Calculated properties

With r2SCAN+rVV10, we obtain for Ag₅Cl₁₂Pt [P-1] an electron density of states mass of 7.7 m_e, an effective density of conduction states at 300 K of 5.4e+20 per cm³, a distance to the next conduction band of its spin of 0.00 eV, a distance to the conduction bottom of the other spin of 1.49 eV, a hole mass of 2.5 m_e and a hole density of states mass of 3.2 m_e.